Li₂AuGa(110) surface (space group #216) (d_slab = 6.5 Å) was studied in DFT-PBEsol, where its surface formation energy equals 0.96 J m⁻².
Within DFT-PBE, a 2D sheet of TaMoSe₄ (space group #8) (2-layer stack) is found to have a workfunction of 5.42 eV.
Al₆P₄SbAs (space group #8) was studied in LAK (remark: doubtful: it includes the strain energy of another functional's geometry), where its energy of mixing ΔE_mix (reference states: Al₃P₂As and Al₃P₂Sb, both in space group Imm2) equals 7.427 meV atom⁻¹.
Within SevenNet-0 (machine-learned potential), PtNiGe₂(010) surface (space group #11) (d_slab = 5.4 Å) is found to have a surface formation energy of 1.00 J m⁻².
Within DFT-PBEsol, Cd₂MgSe₃(100) surface (space group #119) (d_slab = 6.4 Å) is found to have a surface formation energy of 0.42 J m⁻².
B1 aluminium nitride was studied in DFT-r2SCAN, where its maximum zone-centre phonon frequency ω_max of the modelled cell equals 747.0 cm^-1.
Within MEAM (force field), CoCu (space group #123) is found to have an arithmetic mean of the Voigt and Reuss shear moduli of 79.40 GPa, a Hill Young's modulus EH of 206.7 GPa, a νH of 0.302, a polycrystalline longitudinal sound velocity of 5.660 km/s, a polycrystalline shear wave velocity of 3.016 km/s and a ΘD (elastic) of 442.5 K.
ordered GeS₀.₅Se₀.₂₅Te₀.₂₅ (space group #8) was studied in rev-vdW-DF2, where its cell volume per atom equals 23.6 Å3/atom.
CdAsP (space group #24) was studied in DFT-PBEsol, where its E_form equals -0.06 eV atom⁻¹.
HfTiN (space group #65) was studied in DFT-PBE (remark: doubtful: it includes the strain energy of another functional's geometry), where its E_form equals -1.31 eV atom⁻¹.
The (110) surface of B2 ScAl (space group Pm-3m) (7.1 Å film) was studied in WC (remark: doubtful: it includes the strain energy of another functional's geometry), where its surface formation energy equals 1.50 J m⁻².
A W dopant on a Mo site in Ti₂MoSi₆ (space group #21) (1-in-4 replacement) was studied in r2SCAN+SOC, where its electronic density of states near the Fermi level (within about 0.4 eV) equals 0.286 states/eV per atom.